At the PBEsol+D3(BJ) level, RbAuC2 (P4/mmm) shows a ΔHf of 0.37 eV/atom. At the DFT-PBEsol level, CaPt3Ga4 (P4/mmm) shows a ΔHf of -0.72 eV/atom. At the DFT-PBEsol level, ScAl2B6 (P6/mmm) shows a ΔHf of -0.36 eV/atom. According to r²SCAN+rVV10, VCr2 (Fd-3m) has a ΔHf of 0.22 eV/atom. At the RPA@r²SCAN level, KCuGaBO4 (I-4) shows a ΔHf of -1.83 eV/atom. According to DFT-r2SCAN, KIrSe2 (P-3m1) has a ΔHf of -0.77 eV/atom. According to WC, ZrAuGa (F-43m) has a ΔHf of -0.59 eV/atom. According to PET-MAD-S 1.6 (machine-learned potential), Ag2Zn3 (P-3m1) has a ΔHf of 0.05 eV/atom. At the DFT-PBEsol level, TaPt2Ag (P4/mmm) shows a ΔHf of -0.37 eV/atom. According to HSE06+D3(BJ), Tl3InH4S4 (P1) has a ΔHf of -0.22 eV/atom. At the BLYP level, Zr3CN2 (Cm) shows a ΔHf of -1.02 eV/atom. According to r²SCAN+D3(BJ), TiPt2S2Se4 (P3m1) has a ΔHf of -0.77 eV/atom.